Calculated properties

Calculations on a nearest-neighbor Zr_Y–O_i pair in cubic Y2O3 (charge +1, C1 symmetry, local vibrational mode: the only one, mainly a stretch of O-O) with DFT (r2SCAN) (remark: its lab check passed, but had no case like this) yield a harmonic ¹⁶O → ¹⁸O isotope shift for the defect O atom of -23.9 cm⁻¹ and a harmonic ¹⁶O → ¹⁸O isotope shift for an O atom 1.48 Å from the defect O atom of -27.0 cm⁻¹.

With DFT (r2SCAN), we obtain for a nearest-neighbor Li_Ga–Sc_Ga pair in GaN (charge -2, Cs symmetry, local vibrational mode: the 7th highest of 9, in a phonon gap) (remark: its lab check passed, but had no case like this) a harmonic frequency shift on replacing the defect's ⁷Li with ⁶Li of 6.9 cm⁻¹.

With DFT (r2SCAN), we obtain for a nearest-neighbor Mo_W–H_i pair in 2H-WS2 (2H polytype, at the measured lattice, charge 0, Cs symmetry, local vibrational mode: the highest of 4, mainly a stretch of S-H) (remark: rough, as the stretch pulls hard on its neighbours) a Δω_harm (H→D at the defect) of -575.8 cm⁻¹, a harmonic H/D frequency ratio with the defect's H replaced by D of 1.397 and a harmonic isotope shift for ³²S → ³⁴S at an S atom 1.40 Å from the defect's H of -1.4 cm⁻¹.

With DFT (r2SCAN), we obtain for C on Si's site next to vanadium (V, which isn't a vacancy) on Si's site in 4H-SiC (P63mc) (4H polytype, charge -1, C1 symmetry, local vibrational mode: the 5th highest of 5 found about its light atoms, mostly of atoms other than the defect's C, in a phonon gap) (remark: its lab check passed, but had no case like this; the defect has a further local mode, which wasn't calculated) a harmonic isotopic shift Δν relative to ¹²C on ¹³C labeling of the defect's C atom of -2.1 cm⁻¹.

Calculations on a nearest-neighbor Ga_As–H_i pair in GaAs (charge -1, Cs symmetry, local vibrational mode: the 2nd highest of 3) with DFT (r2SCAN) (remark: the cell may be too small) yield a Δω_harm (H→D at the defect) of -259.0 cm⁻¹ and a harmonic H/D frequency ratio with the defect's H replaced by D of 1.384.

With DFT (r2SCAN), we obtain for a nearest-neighbor In_Ga–Si_Ga pair in monoclinic Ga2O3 (charge +1, at a 6-fold site of Ga and a 4-fold site of Ga, C1 symmetry, local vibrational mode: the highest of 4, mainly a stretch of O-Si) (remark: its lab check passed, but had no case like this) a harmonic vibrational frequency shift on substituting ³⁰Si for the defect's ²⁸Si of -10.9 cm⁻¹ and a change in harmonic vibrational frequency on ¹⁸O labelling of one ¹⁶O lying 1.64 Å from the Si of the defect of -22.3 cm⁻¹.

With DFT (r2SCAN), we obtain for a nearest-neighbor C_O–Sc_Hf pair in orthorhombic HfO2 (Pca2_1) (charge +3, at a 3-fold site of O, C1 symmetry, local vibrational mode: the 3rd highest of 3) (remark: its lab check passed, but had no case like this; may lie within the host's longitudinal optical band) a harmonic isotopic shift Δν relative to ¹²C on ¹³C labeling of the defect's C atom of -4.7 cm⁻¹.

With DFT (r2SCAN), we obtain for a nearest-neighbor Zr_La–O_i pair in hexagonal La2O3 (P-3m1) (charge +1, at a 6-fold site of O, C1 symmetry, local vibrational mode: the only one found about its light atoms, mainly a stretch of O-O) (remark: its lab check passed, but had no case like this) a harmonic ¹⁶O → ¹⁸O isotope shift for the defect O atom of -26.6 cm⁻¹ and a harmonic ¹⁶O → ¹⁸O isotope shift for an O atom 1.46 Å from the defect O atom of -24.8 cm⁻¹.

With DFT (r2SCAN), we obtain for Si on Al's site next to Te on As's site in zinc-blende AlAs (F-43m) (charge 0, C3v symmetry, local vibrational mode: the 2nd highest of 3, mostly of atoms other than the defect's Si, 2-fold degenerate, in a phonon gap) (remark: its lab check passed, but had no case like this) a harmonic vibrational frequency shift on substituting ³⁰Si for the defect's ²⁸Si of -0.6 cm⁻¹.

With DFT (r2SCAN), we obtain for N on O's site next to a vacancy of O in rutile GeO2 (P42/mnm) (charge +4, C1 but nearly Cs symmetry, local vibrational mode: the highest of 2, mainly a stretch of O-N) (remark: its lab check passed, but had no case like this) a harmonic ¹⁴N → ¹⁵N isotope shift for the defect N atom of -21.5 cm⁻¹ and a change in harmonic vibrational frequency on ¹⁸O labelling of one ¹⁶O lying 1.31 Å from the N of the defect of -33.6 cm⁻¹.

Calculations on a nearest-neighbor Ga_Zr–N_O pair in monoclinic ZrO2 (P2_1/c) (charge +3, at a 3-fold site of O, C1 symmetry, local vibrational mode: the 2nd highest of 2, mainly a stretch of O-N) with DFT (r2SCAN) (remark: its lab check passed, but had no case like this) yield a harmonic ¹⁴N → ¹⁵N isotope shift for the defect N atom of -20.2 cm⁻¹ and a change in harmonic vibrational frequency on ¹⁸O labelling of one ¹⁶O lying 1.36 Å from the N of the defect of -16.2 cm⁻¹.